DFT results

Calculations on Ca-substituted m-phase Hf0.5Zr0.5O2 (P21/c) with a Ca cation fraction of 3.12% and a compensating O-vacancy fraction of 1.56% (-3% biaxial strain relative to the polar phase's (001) plane, lowest-energy orientation for this phase, one Zr16Hf15CaO63 SQS cell) with DFT (LDA) (remark: not checked against measurements) yield a shortest axis of the pseudocubic unit cell of 4.851 angstrom, a b_pc (a_pc ≤ b_pc ≤ c_pc) of 5.043 angstrom and a maximum pseudocubic lattice parameter of 5.365 angstrom. Calculations on monoclinic (P21/c) ZrO2 with La on 6.25% of the cation sites and compensating vacancies on 1.56% of the O sites (clamped to the polar phase's (001) plane at +2% biaxial strain, in its own lowest orientation, one quasi-random Zr30La2O63 cell) with r²SCAN+rVV10 (remark: not checked against measurements) yield a shortest axis of the pseudocubic unit cell of 5.182 angstrom, a b_pc (a_pc ≤ b_pc ≤ c_pc) of 5.188 angstrom and a maximum pseudocubic lattice parameter of 5.406 angstrom. With DFT (LDA), we obtain for monoclinic (P21/c) ZrO2 with Gd on 6.25% of the cation sites and compensating vacancies on 1.56% of the O sites (clamped to the polar phase's (111) plane at +2% biaxial strain, in its own lowest orientation, one quasi-random Zr30Gd2O63 cell) (remark: not checked against measurements) a shortest axis of the pseudocubic unit cell of 4.961 angstrom, a b_pc (a_pc ≤ b_pc ≤ c_pc) of 5.093 angstrom and a maximum pseudocubic lattice parameter of 5.310 angstrom. Calculations on Y-doped tetragonal (P42/nmc) ZrO2 with Y on 6.25% of cation sites and compensating vacancies on 1.56% of O sites (-3% biaxial strain relative to the polar phase's (001) plane, lowest-energy orientation for this phase, one Zr30Y2O63 SQS cell) with DFT (r2SCAN) (remark: not checked against measurements) yield a shortest axis of the pseudocubic unit cell of 4.935 angstrom, a b_pc (a_pc ≤ b_pc ≤ c_pc) of 5.137 angstrom and a maximum pseudocubic lattice parameter of 5.253 angstrom. With DFT (r2SCAN), we obtain for t-phase HfO2 (space group P42/nmc) with 9.38 cation% Si (stress-free, Hf29Si3O64 SQS supercell, one configuration) (remark: not checked against measurements; the tetragonal cell is distorted, and is tetragonal only on average) a shortest axis of the pseudocubic unit cell of 5.020 angstrom, a b_pc (a_pc ≤ b_pc ≤ c_pc) of 5.027 angstrom and a maximum pseudocubic lattice parameter of 5.241 angstrom. With DFT (r2SCAN), we obtain for Cr-doped tetragonal (P42/nmc) Hf0.5Zr0.5O2 with Cr on 12.5% of cation sites and compensating vacancies on 3.12% of O sites (stress-free, Hf14Zr14Cr4O62 SQS supercell, one configuration) (remark: not checked against measurements; the tetragonal cell is distorted, and is tetragonal only on average) a shortest axis of the pseudocubic unit cell of 5.052 angstrom, a b_pc (a_pc ≤ b_pc ≤ c_pc) of 5.075 angstrom and a maximum pseudocubic lattice parameter of 5.154 angstrom. Calculations on Nd-doped antipolar orthorhombic Pbca ZrO2 with 12.5% Nd on the cation sites and 3.12% charge-compensating O vacancies on the O sites (stress-free, Zr28Nd4O62 SQS supercell, one configuration) with DFT (r2SCAN) (remark: not checked against measurements) yield a shortest axis of the pseudocubic unit cell of 5.133 angstrom, a b_pc (a_pc ≤ b_pc ≤ c_pc) of 5.185 angstrom and a maximum pseudocubic lattice parameter of 5.272 angstrom. With DFT-PBEsol, we obtain for Al/Ta co-doped tetragonal Hf0.5Zr0.5O2 (P42/nmc) with 6.25% Al and 6.25% Ta on the cation sites (stress-free, Hf14Zr14Al2Ta2O64 SQS supercell, one configuration) (remark: not checked against measurements; the tetragonal cell is distorted, and is tetragonal only on average) a shortest axis of the pseudocubic unit cell of 5.043 angstrom, a b_pc (a_pc ≤ b_pc ≤ c_pc) of 5.075 angstrom and a maximum pseudocubic lattice parameter of 5.227 angstrom. With DFT-PBEsol, we obtain for t-phase HfO2 (space group P42/nmc) with 6.25 cation% Ce (-2% biaxial strain relative to the polar phase's (111) plane, lowest-energy orientation for this phase, one Hf30Ce2O64 SQS cell) (remark: not checked against measurements; the tetragonal cell is distorted, and is tetragonal only on average) a shortest axis of the pseudocubic unit cell of 5.126 angstrom, a b_pc (a_pc ≤ b_pc ≤ c_pc) of 5.133 angstrom and a maximum pseudocubic lattice parameter of 5.276 angstrom. Calculations on Sc-doped tetragonal (P42/nmc) Hf0.5Zr0.5O2 with Sc on 12.5% of cation sites and compensating vacancies on 3.12% of O sites (-2% biaxial strain relative to the polar phase's (001) plane, lowest-energy orientation for this phase, one Hf14Zr14Sc4O62 SQS cell) with DFT-PBEsol (remark: not checked against measurements) yield a shortest axis of the pseudocubic unit cell of 4.937 angstrom, a b_pc (a_pc ≤ b_pc ≤ c_pc) of 5.105 angstrom and a maximum pseudocubic lattice parameter of 5.143 angstrom. With DFT (r2SCAN), we obtain for P21/c ZrO2 co-doped with 6.25% Gd and 3.12% Si on the cation sublattice, charge-compensated by vacancies on 1.56% of O sites (stress-free, Zr29Gd2SiO63 SQS supercell, one configuration) (remark: not checked against measurements) a shortest axis of the pseudocubic unit cell of 5.183 angstrom, a b_pc (a_pc ≤ b_pc ≤ c_pc) of 5.211 angstrom and a maximum pseudocubic lattice parameter of 5.379 angstrom. With r²SCAN+rVV10, we obtain for tetragonal (P42/nmc) Hf0.5Zr0.5O2 co-doped with Y on 6.25% and Ga on 6.25% of the cation sites, with compensating vacancies on 3.12% of the O sites (stress-free, Hf14Zr14Y2Ga2O62 SQS supercell, one configuration) (remark: not checked against measurements) a shortest axis of the pseudocubic unit cell of 5.076 angstrom, a b_pc (a_pc ≤ b_pc ≤ c_pc) of 5.086 angstrom and a maximum pseudocubic lattice parameter of 5.152 angstrom.